When substitutional Si on the Al site in tetragonal CdAl2S4 (cadmium aluminum sulfide) (No. 141) (1-in-8 replacement) is calculated with LDA, the substitution energy is 2.5 eV.

We ran LDA on substitutional Zn on the Ga site in trigonal Ge2SbGaTe5 (No. 156) (1-in-4 replacement) (remark: doubtful: it includes the strain energy of another functional's geometry) and found that its substitution energy is 0.1 eV.

When substitutional As on the Se site in rhombohedral NaLaOSe (No. 160) (1-in-13 replacement) is calculated with optB88-vdW (remark: doubtful: it includes the strain energy of another functional's geometry), the substitution energy is 2.9 eV.

When substitutional C on the P site (next to 3 Ga and 1 In) in CuPt-ordered In0.5Ga0.5P (No. 160) (+1.5% equibiaxial strain in (0001) ∥ cubic {111}, replacing 1 in every 14) is calculated with LDA (remark: doubtful: it includes the strain energy of another functional's geometry), the substitution energy is 4.0 eV.

When substitutional As on the Te site (next to 3 Sb) in rhombohedral GeSb2Te4 (GST-124) (No. 160) (1-in-16 replacement) is calculated with LAK (remark: doubtful: it includes the strain energy of another functional's geometry), the substitution energy is 0.4 eV.

When substitutional P on the Te site (3-fold site) in rhombohedral SnSb2S2Te2 (No. 160) (1-in-8 replacement) is calculated with TPSS (remark: doubtful: it includes the strain energy of another functional's geometry), the substitution energy is 0.4 eV.

We ran PBE on substitutional P on the Si site in rhombohedral Ge2SiC (No. 160) (1-in-7 replacement) (remark: doubtful: it includes the strain energy of another functional's geometry) and found that its substitution energy is -0.3 eV.

When substitutional Fe on the vanadium site in AlB2-type vanadium diboride (No. 191) (1-in-8 replacement) is calculated with SevenNet-0 (machine-learned potential), the substitution energy is 1.6 eV.

When substitutional Si on the As site in rhombohedral NaSn2As2 (No. 166) (1-in-14 replacement) is calculated with LDA (remark: doubtful: it includes the strain energy of another functional's geometry), the substitution energy is 1.4 eV.

We ran PBEsol on substitutional N on the O site (site 3 of 3) in orthorhombic Al4CO4 (aluminium tetraoxycarbide) (No. 36) (1-in-16 replacement) and found that its substitution energy is 5.0 eV.

When substitutional Zr on the Ti site in ordered inverse spinel dizinc titanate (1-in-4 replacement) is calculated with PBEsol, the substitution energy is -0.5 eV.

When substitutional N on the O site in cubic Na3SbO3 (No. 217) (1-in-12 replacement) is calculated with MACE-MPA-0+D3(BJ) (machine-learned potential), the substitution energy is 4.9 eV.

When substitutional Te on the P site in wurtzite boron monophosphide (1-in-18 replacement) is calculated with PBE, the substitution energy is 3.7 eV.

We ran LDA on substitutional Hf on the Zr site in monoclinic ZrNb2CN2 (No. 12) (1-in-5 replacement) (remark: doubtful: it includes the strain energy of another functional's geometry) and found that its substitution energy is -0.1 eV.

We ran PBEsol on substitutional As on the Se site (next to 3 Mo) in trigonal ordered W0.5Mo0.5SeTe (No. 156) (1-in-8 replacement) (remark: doubtful: it includes the strain energy of another functional's geometry) and found that its substitution energy is 1.3 eV.

When Nb substituting for W in CaWO4 (I41/a) (1 in 4) is calculated with RPBE (remark: doubtful: it includes the strain energy of another functional's geometry), the substitution energy is 1.0 eV.